DFT results

[DFT-PBE] Ta2MoWSi8 (C222): volume = 14.3 Å^3/atom
[DFT-PBE] CrNi3 (R-3m), (0001) in-plane biaxial strain of -1.2%: volume = 10.8 Å^3/atom
[PET-OMat-S (machine-learned potential)] NaTiNCl (R3m): G_H = 37.63 GPa, aggregate Young's modulus Y (VRH) = 95.32 GPa, C11 = 146.5 GPa, C12 = 52.21 GPa, C13 = 26.19 GPa, C33 = 118.9 GPa
[DFT-PBE] carobbiite (KF): bulk modulus B = 30 GPa; vs experiment: bulk modulus = 30.7 GPa (298 K, compressibility)
[DFT-PBEsol] TaSiC2 (P63mc), at 5 GPa: mean density of states in a window of roughly ±0.2 eV centred on E_F = 0.336 states/eV per atom
[DFT-PBEsol] FePt2Ni (P2/m): mass per unit volume = 15.77 g/cm3, mean nearest-neighbour distance = 2.619 Å, unit-cell parameter a = 4.526 Å, lattice parameter b = 2.693 Å, unit-cell parameter c = 4.652 Å, cell angle beta (conventional cell) = 110.4 deg; vs experiment: FePt2Ni (ferronickelplatinum, P4/mmm): density = 15.39 g/cm³
[PET-OMat-S (machine-learned potential)] ZnSiS3 (R3c), +2% strain applied along the [0001] axis: volume = 17.5 Å^3/atom
[r2SCAN+rVV10] AlB3N3As (Pmm2) (remark: doubtful: the k-mesh, or the interpolation on it, may be too coarse): mean density of states in a window of roughly ±0.2 eV centred on E_F = 0.104 states/eV per atom